Computed values

crystal; symmetry; system; theory; remark; result
amorphous indium zinc oxide with an atomic In:Zn ratio of 1:3; -; "O atom (bonded to 4 Zn; 3.46 Å from the defect) at an O vacancy holding one H (charge -1; as H on metal; the missing O was bonded to 1 In and 3 Zn; nearest metals Zn at 1.9 Å, Zn at 2.1 Å, Zn at 2.1 Å, In at 2.2 Å and Zn at 3.1 Å)"; r2SCAN; "not checked against measurements; a learned potential made the glass; it may ionize in a larger cell; metals trap two of the electrons, and in HSE06 such forms are almost never as stable as charge +1; without the cell's charged background, about 0.2 eV higher per unit of positive charge; with the core hole its sign may differ"; "O 1s XPS binding energy shift (initial-state approximation) referenced to the mean of all O sites in the defect-free film 0.31 eV; initial-state O 1s core-level binding energy shift relative to the same atom in the defect-free structure 0.09 eV"
Cu; Fm3̄m; ordered alloy formed by replacing 1 out of every 16 Cu atoms with Ni, charge-neutral Cu₁₅Ni supercell (Im-3m) under uniaxial tensile stress along [110]; r2SCAN; -; "elastic strain energy per atom under a tensile strain of 1% 0.5 meV/atom; elastic strain energy per atom under a tensile strain of 2.5% 3.1 meV/atom; elastic strain energy per atom under a tensile strain of 5% 10.6 meV/atom; elastic strain energy per atom under a tensile strain of 6.2% 15.2 meV/atom; elastic strain energy per atom under a tensile strain of 7.5% 20.0 meV/atom; elastic strain energy per atom under a tensile strain of 8.8% 24.8 meV/atom"